Calculated properties

Ba3RhB3O9 in R-3 by r2SCAN with spin–orbit coupling => spin splitting of the valence band 0.00 meV, coefficient α of the SOC-induced valence-band spin splitting 0.00 eV Å, spin splitting of the conduction band 0.00 meV, k-linear conduction-band spin-splitting coefficient 0.00 eV Å